With BEEF-vdW, we obtain for Mn₃Ni (No. 115) a density of electronic states g(E) within roughly 0.4 eV on either side of the Fermi level of 1.159 states/eV per atom and a largest single-site spin moment (m_max) of 1.410 μB.
With rev-vdW-DF2, we obtain for Ta₂GaSe₂ (No. 166) (+1.5% biaxial strain in the (0001) plane) a density of electronic states g(E) within roughly 0.2 eV on either side of the Fermi level of 0.459 states/eV per atom, an E_strain of 4.513 meV per atom and a mean in-plane normal stress in the tension-positive convention of 2.421 GPa.